Computed values

α-cristobalite SiO2(101) with 4.9 single silanols per nm², reaction O-H* + Al(iBu)3 → O-Al(iBu)2* + isobutane (first ligand exchange), 1.63 nm² cell by transition-state theory on HSE06-D3(BJ)//r²SCAN+rVV10 (remark: r2SCAN+rVV10 missed its lab check on barriers) → common logarithm of the rate coefficient in s⁻¹ for reaction from the adsorbed state at T = 100 °C 7.0, common logarithm of the rate coefficient in s⁻¹ for reaction from the adsorbed state at T = 200 °C 8.2, common logarithm of the rate coefficient in s⁻¹ for reaction from the adsorbed state at T = 300 °C 9.1, common logarithm of the rate coefficient in s⁻¹ for reaction from the adsorbed state at T = 400 °C 9.6
Ge(111), with one H on each top Ge atom, etch step (*Ge)GeCl3 → *GeCl + GeCl2(g) (GeCl2 leaving; once the site has reacted with 2 HCl), 1.25 nm² cell by transition-state theory on r²SCAN+rVV10 (remark: this method missed its lab check on barriers) → lg(k/s⁻¹) for surmounting the energy barrier at 25 °C -2.6, lg(k/s⁻¹) for surmounting the energy barrier at 250 °C 4.3, lg(k/s⁻¹) for surmounting the energy barrier at 600 °C 8.0
β-Si3N4(0001) with NH2 at 6.0 × 10¹⁴ cm⁻² and NH at 6.0 × 10¹⁴ cm⁻², reaction N-Zr(C5H5)(NH2)2* + NH3 → N-Zr(NH2)3* + CpH (co-reactant's ligand exchange; following N-H* + ZrCp(NMe2)3 → N-Zr(C5H5)(NMe2)2* + HNMe2 and then N-Zr(C5H5)(NMe2)2* + NH3 → N-Zr(C5H5)(NH2)(NMe2)* + HNMe2 and then N-Zr(C5H5)(NH2)(NMe2)* + NH3 → N-Zr(C5H5)(NH2)2* + HNMe2; the grafted Zr is bonded to one NH of the surface), 1.50 nm² cell by transition-state theory on HSE06-D3(BJ)//r²SCAN+rVV10 with a ωB97M-V cluster correction (remark: r2SCAN+rVV10 missed its lab check on barriers; a higher saddle may lie on the way) → common logarithm of the rate coefficient in s⁻¹ for reaction from the adsorbed state at T = 300 °C -4.0, common logarithm of the rate coefficient in s⁻¹ for reaction from the adsorbed state at T = 400 °C -1.3
(2×1) Si(100) with one fluorine atom chemisorbed on each atom of the surface dimers, etch step (*Si)2(*SiF)SnF + HF(g) → (*Si)2SnF2 + *SiHF (HF breaking the Sn-Si dimer bond; Sn in place of the reacting Si atom), 1.18 nm² cell by transition-state theory on HSE06-D3(BJ)//r²SCAN+rVV10 (remark: r2SCAN+rVV10 missed its lab check on barriers) → common logarithm of the rate coefficient in s⁻¹ for crossing the barrier from the adsorbed state at 25 °C -11.2, common logarithm of the rate coefficient in s⁻¹ for crossing the barrier from the adsorbed state at 250 °C -0.8, common logarithm of the rate coefficient in s⁻¹ for crossing the barrier from the adsorbed state at 600 °C 4.8